Calculated properties

At the r²SCAN level, a sodium-on-hafnium substitution in m-HfO2 (charge -3) shows a Na–O distance (6th nearest O atom) of 2.38 angstrom, a Na–O stretching force constant for the 6th nearest O atom of 0.6 eV/Å², a Na–O distance (7th nearest O atom) of 2.42 angstrom and a Na–O stretching force constant for the 7th nearest O atom of 0.2 eV/Å².